According to PBEsol (partly with r2SCAN force constants) + T-matrix and Boltzmann transport, Pd on Al's site in wurtzite AlN [P63mc] (neutral, 3 unpaired electrons, 1e20 defects/cm³, 300 K, relaxation-time approximation) (remark: the same calculation in r2SCAN missed its lab check; leaves out scattering by the defect's spin or reorientation) has an upper cutoff frequency for 50% of the cumulative phonon thermal conductivity of 6.0 THz and a phonon mean free path Λ corresponding to a normalized cumulative thermal conductivity of 50% of 66 nm.
At the PBEsol + Boltzmann transport with a constant relaxation time level, Be1 Hf1 Si1 [P63/mmc] (structure optimized with r2SCAN) (remark: the same calculation in r2SCAN missed its lab check on Hall coefficients for a constant mean free path; a component's sign depends on the scattering that is assumed) shows a 295 K ordinary Hall coeff. (low field, B along a, − for electrons, + for holes) of -5.71 ×10⁻¹⁰ m³/C, a low-field ordinary Hall coeff. (295 K, B ∥ c, n-type negative) of -28.6 ×10⁻¹⁰ m³/C and an ordinary RH at 295 K (low-field limit, directional average, negative if electron-like) of -13.3 ×10⁻¹⁰ m³/C.
At the PBEsol on HSE06 geometries level, zinc-site silver in B4 ZnO (charge +1, spin 1, about Cs symmetry, nucleus: Zn with 4 O at 1.95 to 2.01 Å, 3.41 Å from the atom with the most spin, mean of 2 alike) (remark: the isotropic part lacks core polarization) shows an isotropic hyperfine coupling constant of ⁶⁷Zn of -3.97 MHz and an axial component (A∥ − A_iso)/2 of the ⁶⁷Zn hyperfine tensor of -0.72 MHz.
According to PBEsol on HSE06 geometries, F on C's site next to a vacancy of C in 4H-SiC [P63mc] (4H polytype, charge 0, spin 1/2, on the quasi-cubic site of C and the quasi-cubic site of C, about C1 symmetry, nucleus: Si with 4 C at 1.87 to 1.89 Å, 2.9 Å from the atom with the most spin) (remark: the isotropic part lacks core polarization) has a ²⁹Si isotropic hf coupling (Axx + Ayy + Azz)/3 of -31.7 MHz and an anisotropic HF interaction constant b for ²⁹Si (defined by A∥ = a + 2b) of -1.53 MHz.
According to RPBE ΔSCF on r2SCAN+rVV10 geometries, an O atom (bonded to C, and to Rh of the surface; accepting an H bond from O) of intact adsorbed acetylacetone (enol) on uncovered (111) face of rhodium (adsorbed at an areal density of 1.01/nm²) (remark: its lab check passed, but had no case like this) has a binding energy of the O 1s photoemission line (zero at the Fermi level, calibrated using one measured line) of 530.39 eV.
According to RPBE + Boltzmann transport with electron-phonon scattering, Ga3 Nb1 [I4/mmm] (remark: the same calculation in r2SCAN missed its lab check) has a phonon-limited electrical resistivity along a at 295 K of 29.4 μΩ cm, an electron-phonon resistivity at 295 K along [001] of 29.9 μΩ cm, an electron-phonon resistivity ρe-ph at 295 K (inverse of the orientationally averaged conductivity) of 29.6 μΩ cm and an EMFP at 295 K (ρλ product / phonon-limited resistivity) of 16.9 nm.
According to TASK, an O vacancy with added H near the interface of amorphous HfO2 on amorphous In3GaZn2O8 (6.4 Å into the amorphous In3GaZn2O8 from interface 1) (remark: one site in one model; shallow levels aren't counted; the passivant doesn't stay bonded at the defect; a nearby site is lower; a lower state of another sort isn't counted) has a preferred charge state for a Fermi level at the valence band top of amorphous In3GaZn2O8 of 3 e and a q at EF = E_CBM of amorphous In3GaZn2O8 of 1 e.
At the harmonic transition-state theory on r2SCAN+rVV10//rev-vdW-DF2 level, surface decomposition of CHCC* to CCC* + H* on the Si termination of TaSi2(10-12) (remark: the same calculation in rev-vdW-DF2 missed its lab check on barriers; the surface itself rearranges) shows a log10(kf/s⁻¹) at 200 °C of -0.1, a log10(kf/s⁻¹) at 300 °C of 2.2, a log10(kf/s⁻¹) at 400 °C of 3.9 and a 300 °C reverse rate constant per site at unit coverages, log10(k/s⁻¹) of 3.8.